DFT results

We ran MS0 on the (11-20) surface of HfInSe2 (R3m) (3.6 Å film) and found that its calculated bandgap energy is 0.0 eV.
When KIrS2 (R3m, No. 160) is calculated with HISS+SOC, the calculated bandgap energy is 2.9 eV.